DFT results

| Compound | Symmetry | Functional | Result |
|---|---|---|---|
| CsAgCoCl4 | P2_1/m | r²SCAN+U+rVV10 | average spin moment per Co atom including induced moments 3 μ_B |
| EuRhIn2 | Cmcm | r²SCAN+U | average spin moment per Eu atom including induced moments 7.11 μ_B |
| MnAs3 | Pnma | r²SCAN | average spin moment per Mn atom including induced moments 3.57 μ_B |
| LaCrTaO6 | P-31c | r²SCAN+U | average spin moment per Cr atom including induced moments 2 μ_B |
| Ra3MnTa2O9 | P-3m1 | r²SCAN+U | average spin moment per Mn atom including induced moments 5 μ_B |
| Ba4Fe2WMoO12 | C2 | r²SCAN+U | average spin moment per Fe atom including induced moments 4 μ_B |
| NH4Ni(HCO2)Cl2 | C2/c | r²SCAN+U+rVV10 | average spin moment per Ni atom including induced moments 2 μ_B |
| NaMn2InCl6 | C2/c | r²SCAN+U+rVV10 | average spin moment per Mn atom including induced moments 5 μ_B |